Computed values

r2SCAN+rVV10 predicts that 1T-SnSe2 [P-3m1] has a shear modulus μ of 20 GPa and a tensile modulus of 49 GPa.
r2SCAN predicts that RbScS2 [#166] has a shear modulus μ of 33 GPa and a tensile modulus of 81 GPa.